DFT results

crystal; space group; theory; result
La-Mg-Ga compound La3Mg2Ga; Cmmm, orthorhombic; DFT-r2SCAN; "⟨q_Bader⟩(La) 0.86 e; ⟨q_Bader⟩(Mg) -0.47 e; ⟨q_Bader⟩(Ga) -1.62 e"
CuCoAs2O7; P1, triclinic; DFT-HSE06; "largest magnitude of the magnetisation integrated over one Co-centred atomic sphere 2.60 μB; largest magnitude of the magnetisation integrated over one Cu-centred atomic sphere 0.78 μB"
La-Ni-Cu compound LaNi2Cu4; I4/mmm, tetragonal; DFT-r2SCAN; "C11 174 GPa; C12 126 GPa; C13 81.9 GPa; C33 219 GPa; C44 45.0 GPa; C66 58.9 GPa"
titanium niobium boride TiNb2B2; P4/mbm, tetragonal; DFT-r2SCAN; "n(Ti 3d) per atom summed over filled states 2.8; centre of gravity of the occupied Ti 3d states with respect to the Fermi energy -1.39 eV; n(Nb 4d) per atom summed over filled states 4.2; centre of gravity of the occupied Nb 4d states with respect to the Fermi energy -2.26 eV; n(B 2p) per atom summed over filled states 2.5; centre of gravity of the occupied B 2p states with respect to the Fermi energy -3.05 eV"
Ti-Mn-Pt compound Ti2MnPt; Fm-3m, cubic; DFT-r2SCAN; "saturation magnetic polarisation Js 0.21 T; spin polarization at the Fermi level -30 %"
K-Ca-Yb-Bi compound K2CaYbBi2; P-4m2, tetragonal; r2SCAN+rVV10; "ΔE_hull 7 meV/atom; E_coh per atom 2.72 eV/atom; crystallographic density Dx 4.95 g cm⁻³; formation energy E_f calculated with spin–orbit coupling (SOC) -0.797 eV/atom"
Sc3Ti2NbN6; C2/m; DFT-r2SCAN; "Vzz(Ti) -1.06 ×10²¹ V/m²; η of the EFG at Ti 0.11; unsigned quadrupole coupling constant (QCC) of Ti 6.32 MHz; highest zero-field quadrupole resonance frequency of the Ti nuclei 1.35 MHz; Vzz(Nb) -1.08 ×10²¹ V/m²; η of the EFG at Nb 0.18"
V-Fe-Al compound V3Fe3Al2; R3m, rhombohedral; r2SCAN + spin-orbit coupling; "magnetocrystalline anisotropy K -0.011 MJ/m³; magnetic anisotropy energy (MAE) -0.0023 meV per magnetic atom; spin magnetisation 0.36 T"
thallium yttrium telluride TlYTe2; R-3m, rhombohedral; DFT-HSE06; calculated energy band gap 1.0 eV
Y-Ir-Zn compound YIr2Zn3; P6/mmm, hexagonal; DFT-r2SCAN; calculated energy band gap 0.0 eV
Cs2HfCl5F; I4mm, tetragonal; r2SCAN+rVV10; valence-band separation Ev1 − Ev2 0.02 eV
CaAl2SiO6; C2/c, monoclinic; DFT-r2SCAN; "C11 103 GPa; C12 60.2 GPa; C13 33.9 GPa; C22 68.6 GPa; C23 22.9 GPa; C33 182 GPa"
akatoreite (Mn9Al2Si8O24(OH)8); -; r2SCAN+U; "effective electron mass along a direction 18° from [010] 0.47 m0; electron effective mass at 20° from the normal to the bc plane 0.48 m0; electron effective mass at 18° from the c axis 0.50 m0"
Ag4TeS4; I4/m; DFT-r2SCAN; N(EF) with SOC 0.55 per eV per atom
AuSnAsTe3; P2_1/m, monoclinic; r2SCAN+rVV10; "NN As–Te separation 2.65 Å; NN Au–Te separation 2.71 Å; NN Sn–Te separation 3.09 Å"
CsS2AtO8; C2/m; DFT-r2SCAN; "mean Bader atomic volume of cesium 35.9 Å^3; mean Bader atomic volume of sulfur 3.8 Å^3; mean Bader atomic volume of astatine 28.8 Å^3; mean Bader atomic volume of oxygen 17.4 Å^3"
ScGeTaO6; P4_2nm, tetragonal; r2SCAN shifted to the HSE06 gap; "RI (long-wavelength limit) 2.06; optical dielectric constant 4.24; real refractive index (589 nm) 2.10; long-wavelength birefringence 0.100; refractive-index anisotropy at 589 nm 0.104; Abbe's number 35"
cesium magnesium plutonium sulfide CsMgPuS3; Cmcm, orthorhombic; r2SCAN+rVV10 shifted to the HSE06 gap; "index of refraction along a at a wavelength of 589 nm 2.13; refractive index at 589 nm for light polarized along b 1.97; refractive index along the c axis at 589 nm 2.07"
potassium sodium copper phosphide K3NaCu2P2; Pm, monoclinic; DFT-r2SCAN; "Vzz(Na) 0.88 ×10²¹ V/m²; η of the EFG at Na 0.50; unsigned quadrupole coupling constant (QCC) of Na 2.22 MHz; highest zero-field quadrupole resonance frequency of the Na nuclei 1.16 MHz; Vzz(Cu) -9.97 ×10²¹ V/m²; η of the EFG at Cu 0.10"
yttrium copper silicide Y2CuSi; Amm2, orthorhombic; DFT-r2SCAN; "NN Cu–Si separation 2.50 Å; NN Y–Si separation 2.97 Å; NN Y–Cu separation 2.99 Å"
CsLi7(P2O7)2; P-1, triclinic; DFT-r2SCAN; electron band mass 0.62 m0
Li3FeRhO5; P-1; r2SCAN+U; maximum spin moment within an atomic sphere 3.92 μB
Fe-Co compound Fe5Co3; R-3m, rhombohedral; DFT-r2SCAN; "saturation magnetic polarisation Js 2.44 T; spin polarization at the Fermi level 12 %"
La-Pd-Al compound La3Pd4Al7; C2/m, monoclinic; DFT-r2SCAN; average volume per atom 20 Å³ per atom